First-principles data

formula; system; functional; remark; result
sublimation 1/2 Os2(C5H4Me)2(CO)4(s) → OsC8H7O2(g); hypothetical molecular crystal built by substitution into the Ru analogue's structure, P21/c, 2 f.u. per primitive cell; rev-vdW-DF2; "this method missed its lab check on differences between like compounds; this functional's sublimation energies depend on the pseudopotentials"; "static sublimation energy (no vibrations) 211.5 kJ/mol; sublimation enthalpy at 298 K 206.2 kJ/mol"
solid TiZr(C5H11NO2)3(C3H7O)2 (C5H11NO2 has SMILES CN(CC[O-])CC[O-], C3H7O has SMILES CCC[O-]); ordered model of a disordered molecular solid, C2/c symmetry, primitive-cell Z = 4; rev-vdW-DF2; "this method missed its lab check on differences between like compounds; this functional's sublimation energies depend on the pseudopotentials"; "static sublimation energy (no vibrations) 175.7 kJ/mol; sublimation enthalpy at 298 K (estimated as the static energy minus 2RT) 170.7 kJ/mol; energy to separate the crystal into unrelaxed molecules 194.9 kJ/mol; energy change of a free molecule on relaxing from its shape in the crystal -19.2 kJ/mol"
solid Ga(C13H25N2)(C4H9)2 (C13H25N2 has SMILES CC(=CC(C)=NC(C)(C)C)[N-]C(C)(C)C, C4H9 has SMILES [CH2-]C(C)C); molecular crystal, space group P21/c, 4 formula units per primitive cell, hypothetical packing copied from the Al analogue; PBE0-D4//rev-vdW-DF2; the same calculation in rev-vdW-DF2 missed its lab check on differences between like compounds; "static sublimation energy (no vibrations) 111.0 kJ/mol; sublimation enthalpy at 298 K (estimated as the static energy minus 2RT) 106.0 kJ/mol; D4 dispersion part of the static sublimation energy 131.7 kJ/mol"
formation of gas-phase MoSF4 from crystalline MoSF4; chain structure, space group Pca21, 24 formula units per primitive cell; r²SCAN-D4//rev-vdW-DF2; "the same calculation in rev-vdW-DF2 missed its lab check on differences between like compounds; the volume may be wrong, to judge by measurements"; "static sublimation energy (no vibrations) 71.8 kJ/mol; sublimation enthalpy at 298 K (estimated as the static energy minus 2RT) 66.8 kJ/mol; D4 dispersion part of the static sublimation energy 24.2 kJ/mol"
solid Dy(C5Me5)2(C5HMe4) (C5HMe4 has SMILES Cc1c(C)c(C)[cH-]c1C); molecular crystal, space group P-1, 4 formula units per primitive cell; PBE0-D4//rev-vdW-DF2; the same calculation in rev-vdW-DF2 missed its lab check on differences between like compounds; "static sublimation energy (no vibrations) 129.0 kJ/mol; sublimation enthalpy at 298 K (estimated as the static energy minus 2RT) 124.0 kJ/mol; D4 dispersion part of the static sublimation energy 152.0 kJ/mol"
solid Sn(C7H5O2)2(Me)2 (C7H5O2 has SMILES O=c1cccccc1[O-]); molecular crystal, space group P21/c, Z = 4 in the primitive cell; rev-vdW-DF2; "this method missed its lab check on differences between like compounds; this functional's sublimation energies depend on the pseudopotentials"; "static sublimation energy (no vibrations) 137.0 kJ/mol; sublimation enthalpy at 298 K 131.3 kJ/mol; energy to separate the crystal into unrelaxed molecules 145.1 kJ/mol; energy change of a free molecule on relaxing from its shape in the crystal -8.1 kJ/mol"
solid W(C5H8N2)(CO)5 (C5H8N2 has SMILES Cn1[c-][n+](C)cc1); molecular crystal, space group Cc, 4 formula units per primitive cell, hypothetical packing copied from the Cr analogue; rev-vdW-DF2; "this method missed its lab check on differences between like compounds; this functional's sublimation energies depend on the pseudopotentials"; "static sublimation energy (no vibrations) 113.7 kJ/mol; sublimation enthalpy at 298 K 108.4 kJ/mol; energy to separate the crystal into unrelaxed molecules 116.9 kJ/mol; energy change of a free molecule on relaxing from its shape in the crystal -3.1 kJ/mol"
solid Hf(C5H9N2)4 (C5H9N2 has SMILES CC(=N)C=C(C)[NH-]); hypothetical molecular crystal built by substitution into the Zr analogue's structure, P21/c, 8 f.u. per primitive cell; r²SCAN+rVV10//rev-vdW-DF2; the same calculation in rev-vdW-DF2 missed its lab check on differences between like compounds; "static sublimation energy (no vibrations) 179.9 kJ/mol; sublimation enthalpy at 298 K (estimated as the static energy minus 2RT) 174.9 kJ/mol"
solid Fe(C8H7F3NOS)2 (C8H7F3NOS has SMILES Cc1nc(C=C([O-])C(F)(F)F)sc1C); molecular crystal, space group C2/c, Z = 4 in the primitive cell; rev-vdW-DF2; "this method missed its lab check on differences between like compounds; this functional's sublimation energies depend on the pseudopotentials"; "static sublimation energy (no vibrations) 162.9 kJ/mol; sublimation enthalpy at 298 K 157.9 kJ/mol; energy to separate the crystal into unrelaxed molecules 168.2 kJ/mol; energy change of a free molecule on relaxing from its shape in the crystal -5.2 kJ/mol"
solid Os(C11H16)(acac)2 (C11H16 has SMILES CC1=CCC2CC1CC=C2C); hypothetical molecular crystal built by substitution into the Ru analogue's structure, C2/c, 4 f.u. per primitive cell; PBE0-D4//rev-vdW-DF2; the same calculation in rev-vdW-DF2 missed its lab check on differences between like compounds; "static sublimation energy (no vibrations) 110.9 kJ/mol; sublimation enthalpy at 298 K (estimated as the static energy minus 2RT) 106.0 kJ/mol; D4 dispersion part of the static sublimation energy 133.8 kJ/mol"
solid Zr(C15H27N2)(C7H7) (C15H27N2 has SMILES CC(C)(C)c1nc(C(C)(C)C)c(C(C)(C)C)[n-]1, C7H7 has SMILES C1=CC=C[CH-]C=C1); molecular crystal, space group P21/c, Z = 4 in the primitive cell; r²SCAN+rVV10//rev-vdW-DF2; the same calculation in rev-vdW-DF2 missed its lab check on differences between like compounds; "static sublimation energy (no vibrations) 130.9 kJ/mol; sublimation enthalpy at 298 K (estimated as the static energy minus 2RT) 125.9 kJ/mol"
solid Re(C10H15)(CO)3 (C10H15 has SMILES CC1=C(C)CC(C)=C(C)[CH-]1); hypothetical molecular crystal built by substitution into the Mn analogue's structure, P21/c, 4 f.u. per primitive cell; r²SCAN-D4//rev-vdW-DF2; the same calculation in rev-vdW-DF2 missed its lab check on differences between like compounds; "static sublimation energy (no vibrations) 91.7 kJ/mol; sublimation enthalpy at 298 K 86.9 kJ/mol; D4 dispersion part of the static sublimation energy 54.7 kJ/mol"
solid Co(tmeda)(C4H14NSi2)2 (C4H14NSi2 has SMILES C[SiH](C)[N-][SiH](C)C); molecular crystal, space group P21/c, Z = 4 in the primitive cell; PBE0-D4//rev-vdW-DF2; the same calculation in rev-vdW-DF2 missed its lab check on differences between like compounds; "static sublimation energy (no vibrations) 123.0 kJ/mol; sublimation enthalpy at 298 K (estimated as the static energy minus 2RT) 118.0 kJ/mol; D4 dispersion part of the static sublimation energy 129.5 kJ/mol"
solid Fe(C7H8BO2)(C5H5) (C7H8BO2 has SMILES c1cc[c-](B2OCCO2)c1); molecular lattice, space group P212121, primitive-cell Z = 4; r²SCAN+rVV10//rev-vdW-DF2; the same calculation in rev-vdW-DF2 missed its lab check on differences between like compounds; "static sublimation energy (no vibrations) 119.7 kJ/mol; sublimation enthalpy at 298 K 113.5 kJ/mol"
solid Ti(C16H29Si)(C7H7) (C16H29Si has SMILES Cc1c(C(C)C)c(C(C)C)c(C)[c-]1[Si](C)(C)C, C7H7 has SMILES C1=CC=C[CH-]C=C1); molecular crystal, space group Cmce, 4 formula units per primitive cell, hypothetical packing copied from the Zr analogue; PBE0-D4//rev-vdW-DF2; the same calculation in rev-vdW-DF2 missed its lab check on differences between like compounds; "static sublimation energy (no vibrations) 107.0 kJ/mol; sublimation enthalpy at 298 K (estimated as the static energy minus 2RT) 102.1 kJ/mol; D4 dispersion part of the static sublimation energy 135.4 kJ/mol"
sublimation Mn2(C7H12N3)2(C5H5)2(s) → Mn2(C7H12N3)2(C5H5)2(g) (C7H12N3 has SMILES C1CN=C2[N-]CCCN2C1); molecular crystal, SG P-1, 1 f.u./primitive cell; r²SCAN+rVV10//rev-vdW-DF2; "the same calculation in rev-vdW-DF2 missed its lab check on differences between like compounds; the crystal's bond lengths may be wrong, to judge by measurements"; "static sublimation energy (no vibrations) 192.4 kJ/mol; sublimation enthalpy at 298 K 186.6 kJ/mol"